DFT results

Q: What does r²SCAN+rVV10 give for Sc-substituted wurtzite GaN (66.7% cation-site substitution) (stress-free, one quasi-random Sc32Ga16N48 cell, lowest unconstrained path found for polarization reversal in 48 formula units) (remark: not checked against measurements)?
A: The switching barrier Eb is 6.3 meV per formula unit.